According to r²SCAN, HfVOs intermetallic (#74) has a mean atomic volume of 16.2 Å^3/atom. At the r2SCAN+rVV10 level, SiH2S (#38) shows a mean atomic volume of 15.6 Å^3/atom. According to r²SCAN, MnTi2O4 (manganese titanium oxide) (#58) has a mean atomic volume of 11.2 Å^3/atom. According to r2SCAN+rVV10, SrCa2GeI2 (#22) has a mean atomic volume of 34.3 Å^3/atom.